Formula, System, Functional, Equilibrium length of the product's newly created Zn-P bond [angstrom], Equilibrium length of the product's newly created C-In bond [angstrom]
bare (110) face of InP, "reaction Zn(C2H5)2(g) → ZnC2H5* + C2H5* (dissociative adsorption; ZnC2H5 goes to the P atom and C2H5 to the In atom) at two top atoms that face each other across a trough (bare In and bare P), 1.47 nm² cell", r2SCAN+rVV10, 2.27, 2.22